Computed values

[DFT (r2SCAN)] a-In-Ga-O (cation ratio In:Ga = 3:1), O atom (bonded to 4 In; 2.71 Å from the defect) at interstitial H (charge -1; as a hydroxyl; nearest metals In at 2.6 Å, In at 2.6 Å, In at 2.6 Å, In at 2.8 Å and In at 3.1 Å) (remark: such values missed their lab check; a learned potential made the glass; it may ionize in a larger cell; metals trap two of the electrons, and in HSE06 such forms are almost never as stable as charge +1; includes a lasting rearrangement of the glass; the sign means little, as η is near 1): C_Q (e²qQ/h) of ¹⁷O = 2.70 MHz, EFG asymmetry parameter η = 0.95
[LAK on r2SCAN geometries] amorphous In-Ga-Zn oxide (In:Ga:Zn = 2:2:1), O atom (bonded to 1 In, 1 Ga and 2 Zn at 1.96 to 2.26 Å), defect-free, quenched sample 4 (remark: such values missed their lab check; a learned potential made the glass): C_Q (e²qQ/h) of ¹⁷O = 1.40 MHz
[HSE06 on r2SCAN geometries] a-In-Ga-O (cation ratio In:Ga = 2:1), O atom (bonded to 1 In and 2 Ga; 3.33 Å from the defect) at interstitial H (charge -1; as a hydroxyl; nearest metals In at 2.4 Å, In at 2.6 Å, In at 2.7 Å, In at 2.8 Å and Ga at 3.1 Å) (remark: such values missed their lab check; a learned potential made the glass; metals trap two of the electrons, and in HSE06 such forms are almost never as stable as charge +1): C_Q (e²qQ/h) of ¹⁷O = 5.07 MHz
[DFT (r2SCAN)] InGaZnO₄ (amorphous, low density, 4.75 g/cm³), O atom (bonded to 2 In, 1 Ga and 1 Zn; 3.92 Å from the defect) at interstitial H (charge +1; as a hydroxyl; nearest metals Ga at 2.5 Å, Ga at 2.5 Å, Zn at 2.6 Å, In at 2.9 Å and In at 3.2 Å) (remark: such values missed their lab check; a learned potential made the glass; the structure isn't a minimum in HSE06): C_Q (e²qQ/h) of ¹⁷O = -2.58 MHz, EFG asymmetry parameter η = 0.35
[LAK on r2SCAN geometries] amorphous In-Ga-Zn-O (In:Ga:Zn = 1:1:2), O atom (bonded to 1 In, 1 Ga and 2 Zn at 1.95 to 2.27 Å), defect-free, quenched sample 1 (remark: such values missed their lab check; a learned potential made the glass): C_Q (e²qQ/h) of ¹⁷O = 2.34 MHz
[DFT (r2SCAN)] amorphous In-Ga-Zn oxide (In:Ga:Zn = 2:1:1), O atom (bonded to 2 In and 1 Ga; 3.22 Å from the defect) at an O vacancy (charge +2; the missing O was bonded to 4 In; nearest metals In at 2.1 Å, In at 2.5 Å, In at 2.6 Å, In at 2.7 Å and Zn at 3.6 Å) (remark: such values missed their lab check; a learned potential made the glass): C_Q (e²qQ/h) of ¹⁷O = 4.55 MHz, EFG asymmetry parameter η = 0.17
[r2SCAN with semicore states] amorphous In-Ga oxide (In:Ga = 1:5), O atom (bonded to 1 In and 2 Ga at 1.81 to 2.20 Å), defect-free, quenched sample 1 (remark: such values missed their lab check; a learned potential made the glass): C_Q (e²qQ/h) of ¹⁷O = -4.48 MHz
[LAK on r2SCAN geometries] amorphous In-Ga-Zn oxide (In:Ga:Zn = 4:2:3), O atom (bonded to 2 In and 2 Zn; 3.86 Å from the defect) at interstitial H (charge -1; as H on metal; nearest metals In at 1.8 Å, Zn at 1.8 Å, Ga at 2.8 Å, In at 2.9 Å and Zn at 3.0 Å) (remark: such values missed their lab check; a learned potential made the glass; usually not the lowest form at this charge): C_Q (e²qQ/h) of ¹⁷O = -1.61 MHz